Within r2SCAN meta-GGA, LaSc2N3 (space group P-3m1, No. 164) (remark: without LO-TO splitting) is found to have an ω_max(Γ) of 593 cm^-1.